{"compound": "Σ5 (001) twist grain boundary in bcc W", "method": "DFT (r2SCAN)", "radius of the largest interstitial hole, to the nearest nucleus [Å]": 2.18}
{"compound": "the Σ9 (221)[1-10] symmetric tilt grain boundary in fcc Al", "method": "DFT (r2SCAN)", "radius of the largest interstitial hole, to the nearest nucleus [Å]": 2.22}
{"compound": "(10-13)/(10-13) symmetric tilt interface with common [1-210] axis between two grains of hcp Hf", "method": "DFT (r2SCAN)", "radius of the largest interstitial hole, to the nearest nucleus [Å]": 2.46}
{"compound": "Σ3 [1-10] tilt ATGB in fcc Rh with (331) and (5 5 11) terminating planes", "method": "DFT (r2SCAN)", "radius of the largest interstitial hole, to the nearest nucleus [Å]": 2.04}
{"compound": "(10-11)/(10-11) symmetric tilt interface with common [1-210] axis between two grains of hcp Re", "method": "DFT (r2SCAN)", "radius of the largest interstitial hole, to the nearest nucleus [Å]": 1.95}
{"compound": "Σ5 (110)/(7-10)[001] asymmetric tilt grain boundary in bcc Mo", "method": "DFT (r2SCAN)", "radius of the largest interstitial hole, to the nearest nucleus [Å]": 2.14}
{"compound": "Σ77 (8-23)[11-2] symmetric tilt grain boundary in fcc Ir", "method": "DFT (r2SCAN)", "radius of the largest interstitial hole, to the nearest nucleus [Å]": 2.25}
{"compound": "the Σ11 (77-1)/(-5-57)[1-10] asymmetric tilt grain boundary in diamond-cubic Si", "method": "DFT (r2SCAN)", "remark": "a lower structure may exist; may depend on the cell's size", "radius of the largest interstitial hole, to the nearest nucleus [Å]": 2.69}
{"compound": "Σ33 [1-10](554) symmetric tilt CSL boundary in BCC Nb", "method": "DFT (r2SCAN)", "radius of the largest interstitial hole, to the nearest nucleus [Å]": 2.13}
{"compound": "the asymmetric 21.8° grain boundary (1 -5 3)/(1 -17 5) (Σ21) in L12 Al3Sc", "method": "DFT (r2SCAN)", "radius of the largest interstitial hole, to the nearest nucleus [Å]": 2.39}
{"compound": "Σ67(972)[-111] symmetric tilt grain boundary of fcc Cu", "method": "DFT (r2SCAN)", "radius of the largest interstitial hole, to the nearest nucleus [Å]": 1.99}
{"compound": "Σ35 (513)[11-2] symmetric tilt grain boundary in rock-salt TaC", "method": "DFT (r2SCAN)", "radius of the largest interstitial hole, to the nearest nucleus [Å]": 2.04}
{"compound": "50-degree asymmetric boundary where the (-3 0 1) face of one C11b MoSi2 grain meets the (-5 -1 8) face of another", "method": "DFT (r2SCAN)", "radius of the largest interstitial hole, to the nearest nucleus [Å]": 2.28}
{"compound": "Σ59 (553)[1-10] symmetric tilt grain boundary in fluorite NiSi2", "method": "DFT (r2SCAN)", "radius of the largest interstitial hole, to the nearest nucleus [Å]": 2.50}
{"compound": "(431) boundary between twin-related β-Sn grains", "method": "DFT (r2SCAN)", "remark": "r2SCAN puts another bulk phase lower; a lower structure may exist", "radius of the largest interstitial hole, to the nearest nucleus [Å]": 2.69}
{"compound": "the asymmetric 46.8° grain boundary (1 -12 8)/(14 -3 2) (Σ19) in fluorite CoSi2", "method": "DFT (r2SCAN)", "remark": "a lower structure may exist; may depend on the cell's size", "radius of the largest interstitial hole, to the nearest nucleus [Å]": 2.36}
{"compound": "Σ5 (210)[001] STGB in fcc Au", "method": "DFT (r2SCAN)", "radius of the largest interstitial hole, to the nearest nucleus [Å]": 2.23}
{"compound": "symmetric [010] tilt grain boundary on the (102) plane in rutile TiO2", "method": "DFT (r2SCAN)", "remark": "may depend on the cell's size", "radius of the largest interstitial hole, to the nearest nucleus [Å]": 1.94}
{"compound": "asymmetrical (0 0 1)/(-2 2 1) tilt grain boundary formed by a 70.5° relative rotation around [110] in the CsCl-type phase of RuAl", "method": "DFT (r2SCAN)", "remark": "without spin, though a magnetic state lies lower", "radius of the largest interstitial hole, to the nearest nucleus [Å]": 2.12}
{"compound": "asymmetric 48.2° grain boundary (5 -7 1)/(-1 -1 1) (Σ15) in fluorite AuAl2", "method": "DFT (r2SCAN)", "radius of the largest interstitial hole, to the nearest nucleus [Å]": 2.60}
{"compound": "(33-64) twin boundary in WC-type TaN", "method": "DFT (r2SCAN)", "remark": "a lower structure may exist", "radius of the largest interstitial hole, to the nearest nucleus [Å]": 2.20}
{"compound": "Σ51 (551)[1-10] symmetric tilt grain boundary in CsCl-type NiAl", "method": "DFT (r2SCAN)", "remark": "may depend on the cell's size", "radius of the largest interstitial hole, to the nearest nucleus [Å]": 2.00}
{"compound": "the Σ99 (557)[1-10] symmetric tilt grain boundary in diamond-cubic C", "method": "DFT (r2SCAN)", "remark": "a lower structure may exist", "radius of the largest interstitial hole, to the nearest nucleus [Å]": 1.86}
{"compound": "the Σ3 (22-1)/(001)[1-10] asymmetric tilt grain boundary in CsCl-type RhAl", "method": "DFT (r2SCAN)", "radius of the largest interstitial hole, to the nearest nucleus [Å]": 2.05}
{"compound": "Σ21 (4-21)[11-2] symmetric tilt grain boundary in rock-salt TiC", "method": "DFT (r2SCAN)", "radius of the largest interstitial hole, to the nearest nucleus [Å]": 2.04}
{"compound": "Σ13 (320)[001] symmetric tilt grain boundary in diamond-cubic Ge", "method": "DFT (r2SCAN)", "radius of the largest interstitial hole, to the nearest nucleus [Å]": 2.64}
{"compound": "Σ9 (114)[1-10] symmetric tilt grain boundary in bcc Fe", "method": "DFT (r2SCAN)", "remark": "r2SCAN probably overstates its magnetism", "radius of the largest interstitial hole, to the nearest nucleus [Å]": 2.00}
{"compound": "(-1 -1 0)//(-1 0 1) asymmetric boundary (95°) in FeB-structured TiSi", "method": "DFT (r2SCAN)", "remark": "may depend on the cell's size", "radius of the largest interstitial hole, to the nearest nucleus [Å]": 2.22}
{"compound": "Σ5 (310)[001] STGB in fcc Ag", "method": "DFT (r2SCAN)", "radius of the largest interstitial hole, to the nearest nucleus [Å]": 2.33}
{"compound": "[1-10](221) symmetric tilt grain boundary in C11b-type WSi2", "method": "DFT (r2SCAN)", "radius of the largest interstitial hole, to the nearest nucleus [Å]": 2.07}
{"compound": "(211) twin boundary in MnP-type NiSi", "method": "DFT (r2SCAN)", "radius of the largest interstitial hole, to the nearest nucleus [Å]": 2.12}
{"compound": "(1 -1 0)/(-1 -5 2) asymmetric boundary (misorientation angle 47°) in CuAl2 (θ)", "method": "DFT (r2SCAN)", "radius of the largest interstitial hole, to the nearest nucleus [Å]": 2.04}